## Ir2La (Fd-3m)
phonons alone in r²SCAN, at 300 K results
mean free path of electrons at 300 K in r2SCAN: 6.4 nm

## CaLa2Si2Te2 (P-3m1)
phonons alone in r²SCAN, at 300 K results
mean free path of electrons at 300 K in r2SCAN: 5.9 nm

## Sr2N (R-3m)
phonons alone in r²SCAN, at 300 K results
mean free path of electrons at 300 K in r2SCAN: 44.6 nm

## NbPS (Immm)
phonons alone in r²SCAN, at 300 K results
mean free path of electrons at 300 K in r2SCAN: 3.2 nm

## NiAcSi3 (I4mm)
phonons alone in r²SCAN, at 300 K results
mean free path of electrons at 300 K in r2SCAN: 14.5 nm

## AlTiOs2 (Fm-3m)
phonons alone in r²SCAN, at 300 K results
mean free path of electrons at 300 K in r2SCAN: 6.3 nm

## ThScB4 (P6/mmm)
phonons alone in r²SCAN, at 300 K results
mean free path of electrons at 300 K in r2SCAN: 13.9 nm

## RhNiLiGe (F-43m)
phonons alone in r²SCAN, at 300 K results
mean free path of electrons at 300 K in r2SCAN: 18.6 nm

## CrB-type ScSi (Cmcm)
phonons alone in r²SCAN, at 300 K results
mean free path of electrons at 300 K in r2SCAN: 9.2 nm

## Rh2MgSi (Fm-3m)
phonons alone in r²SCAN, at 300 K results
mean free path of electrons at 300 K in r2SCAN: 38.6 nm

## CrV7B8P4 (P-6m2)
phonons alone in r²SCAN, at 300 K results
mean free path of electrons at 300 K in r2SCAN: 6.6 nm

## Pt4Cd2Si (P4/mmm)
phonons alone in r²SCAN, at 300 K results
mean free path of electrons at 300 K in r2SCAN: 23.1 nm

## CdPd2Sr2 (Immm)
phonons alone in r²SCAN, at 300 K results
mean free path of electrons at 300 K in r2SCAN: 14.5 nm

## TlZr (P4/mmm)
phonons alone in r²SCAN, at 300 K results
mean free path of electrons at 300 K in r2SCAN: 9.6 nm

## Be3Ni5H (P4/mmm)
phonons alone in r²SCAN, at 300 K results
mean free path of electrons at 300 K in r2SCAN: 17.2 nm

## AlNi2Si (P63/mmc)
phonons alone in r²SCAN, at 300 K results
mean free path of electrons at 300 K in r2SCAN: 20.2 nm

## PdNa2H2 (I4/mmm)
phonons alone in r²SCAN, at 300 K results
mean free path of electrons at 300 K in r2SCAN: 28.6 nm

## ScTiCN (R3m)
phonons alone in r²SCAN, at 300 K results
mean free path of electrons at 300 K in r2SCAN: 10.4 nm

## HfN (P63/mmc)
phonons alone in r²SCAN, at 300 K results
mean free path of electrons at 300 K in r2SCAN: 15.9 nm

## RuThSi3 (I4mm)
phonons alone in r²SCAN, at 300 K results
mean free path of electrons at 300 K in r2SCAN: 7.7 nm

## InOsSc2 (P4/mmm)
phonons alone in r²SCAN, at 300 K results
mean free path of electrons at 300 K in r2SCAN: 14.0 nm

## HfLiSiAs (P4/nmm)
phonons alone in r²SCAN, at 300 K results
mean free path of electrons at 300 K in r2SCAN: 18.0 nm

## LuPtSn (F-43m)
phonons alone in r²SCAN, at 300 K results
mean free path of electrons at 300 K in r2SCAN: 4.7 nm

## InHgMgY (F-43m)
phonons alone in r²SCAN, at 300 K results
mean free path of electrons at 300 K in r2SCAN: 9.7 nm

## SnAg2BaAs (I4mm)
phonons alone in r²SCAN, at 300 K results
mean free path of electrons at 300 K in r2SCAN: 7.3 nm

## ThRhGa (P-62m)
phonons alone in r²SCAN, at 300 K results
mean free path of electrons at 300 K in r2SCAN: 3.9 nm

## NiLaP (P63/mmc)
phonons alone in r²SCAN, at 300 K results
mean free path of electrons at 300 K in r2SCAN: 4.8 nm

## InSc3O (Pm-3m)
phonons alone in r²SCAN, at 300 K results
mean free path of electrons at 300 K in r2SCAN: 4.7 nm

## BiCd2Li (P4/mmm)
phonons alone in r²SCAN, at 300 K results
mean free path of electrons at 300 K in r2SCAN: 7.6 nm

## BaPdC3 (P6/mmm)
phonons alone in r²SCAN, at 300 K results
mean free path of electrons at 300 K in r2SCAN: 16.8 nm

## RuCaAsF (P4/nmm)
phonons alone in r²SCAN, at 300 K results
mean free path of electrons at 300 K in r2SCAN: 12.0 nm

## Ga2Ca (P63/mmc)
phonons alone in r²SCAN, at 300 K results
mean free path of electrons at 300 K in r2SCAN: 31.9 nm